1. Zn2SSe (Pmc21), (010) surface, 20.2 Å film: PBEsol EA 4.0 eV
2. Hf2SnGeO8 (Immm): r²SCAN conduction-band effective mass 0.36 m_0
3. Ga2Al4P2SbAs3 (P1): r²SCAN volume 23 A^3/atom
4. TiSiO4 (Cmmm), Ga substituting for Ti, 1 in 4: PBE (remark: doubtful: it includes the strain energy of another functional's geometry) energy of substitution 5.5 eV
5. Na3Sb (Cmcm), bismuth dopant on an antimony site (Bi_Sb), biaxial ε∥ = -1.2% on (11-20), doping level 1/8: HSE06@PBE computed largest spacing between adjacent energy levels near the Fermi level 1.073 eV, computed electronic gap between occupied and empty levels 1.073 eV; vs experiment: Na3Sb (hexagonal, Na3As type, P63/mmc): band gap 1.1 eV (n-type)
6. Sn2PtSSe5 (P3m1), As substituting for S, 1 in 4: rev-vdW-DF2 energy of substitution 0.4 eV
7. ZrRuSi (P-62m): PBE heat of formation -0.9 eV per atom
8. YLaGe2O7 (C2): PBE conduction-band effective mass 0.46 m_0
9. Li4GeS2O2 (Cmcm): vdW-DF (remark: doubtful: the cell and its end members may not have kept one structure) ΔH_mix relative to Li4GeO4 (Cmcm) and Li4GeS4 (Cmcm) 86.74 meV atom⁻¹
10. Be5Sc (P6/mmm), neutral beryllium vacancy (V_Be) (6-fold site), simulation box of 36 atoms: LDA N(E) within ~0.4 eV of EF 0.311 states/eV per atom
11. HfSTe (C2/m), two-dimensional (2D) nanosheet, 1L: LDA WF 5.2 eV
12. Ti3Se4 (P63/m), (0001) surface, 8.9 Å film: PBEsol WF 4.5 eV
13. hcp Ag (P6_3/mmc), (0001) surface plane, slab thickness = 12.0 Å: LDA (remark: doubtful: it includes the strain energy of another functional's geometry) specific surface energy 1.2 J/m2; vs experiment: Ag (Fm-3m): mean surface energy 1.14 J/m² (crystal-vapour)
14. LiLa2FeO6 (R-3): PBEsol largest atomic spin magnetic moment 2.191 μ_B
15. GaAl2P3 (Imm2), (100) surface, 3.9 Å film: r²SCAN EA 3.7 eV
16. MgW, (100)-oriented film, ~12 Å thick, outermost Mg replaced by Li: PBE average nearest-neighbor distance 2.672 Å, z_max − z_min of the atomic positions 10.33 Å, distance from a substituted site to the nearest host atom in the film 2.771 Å